DFT results

| formula | system | functional | remark | Ga 2p3/2 core-level shift with respect to the substrate line [eV] |
|---|---|---|---|---|
| bare a-InGaZnO4 | surface Ga atom (bonded to 4 O, and to Cl of the adsorbate; 2.1 Å below the adsorbate-free surface's top heavy atom) beside intact adsorbed TiCl4, coverage 0.86 per nm² | PBEsol ΔSCF on r²SCAN+rVV10 geometries | its lab check passed, but had no case like this; one small patch, and a learned potential made the glass | 0.56 |